First-principles data

| compound | symmetry | method | remark | energy of formation [eV per atom] |
|---|---|---|---|---|
| Sc3Li5 | Cmmm | HSE06 | - | 0.24 |
| Ba4Zn4P2BiSbO2 | P1 | r2SCAN | - | -1.28 |
| AuNiPt4 | P4/mmm | PBEsol | - | 0.00 |
| Nb2TaSi6 | C222 | PBEsol | - | -0.64 |
| CaBa2B2Se3S3 | P1 | PET-OMAD-S (machine-learned potential) | - | -1.27 |
| NiAsO4 | I41md | TM | doubtful: it includes the strain energy of another functional's geometry | -1.13 |
| Sn2GeS2Se4 | C2/m | SCAN+rVV10 | doubtful: it includes the strain energy of another functional's geometry | -0.32 |
| NbCuK2Se4 | Fddd | LDA | doubtful: it includes the strain energy of another functional's geometry | -0.92 |
| Pt2Ni3Ru | Amm2 | r2SCAN | - | 0.02 |
| Zr2S3Se | Pmn21 | rVV10 | - | -1.60 |
| CrGeO4 | I41md | HSE06 | doubtful: it includes the strain energy of another functional's geometry | -1.78 |
| Ti2Mn3PdCd2 | Fmmm | PBEsol | doubtful | 0.01 |
| Ga3PtSr | Cmcm | rev-vdW-DF2 | doubtful: it includes the strain energy of another functional's geometry | -0.69 |
| TaHf2Te6 | C2/m | HSE06+D3(BJ) | - | -0.75 |
| Sn2In6Ag2Au5Cu | Fmm2 | PBEsol | - | -0.14 |
| tetragonal YNbO4 | I41/a | SCAN+rVV10 | doubtful: it includes the strain energy of another functional's geometry | -3.60 |